* α-cristobalite SiO2(101) with a single-silanol density of 4.9 nm⁻², band of the antisymmetric deformation of CH3 bonded to Si (6 modes per cell) at the reacting site before the step O-SiMe3* + Si2Cl6 → O-Si(SiCl3)Cl2* + SiMe3Cl (earlier: SiMe3(NMe2) binds at O-H and loses NMe2 as HNMe2; SiCl3 = trichlorosilyl), 1.6 nm² cell: rev-vdW-DF2 (remark: not checked against measurements) absolute IR intensity A per cell (E-field perpendicular to the surface) 9.2 km/mol